Calculated properties

Formula, Symmetry, System, Theory, Work function Φ [eV]
RhCo2, Immm, "(001) surface, 7.7 Å film", DFT-PBEsol, 4.52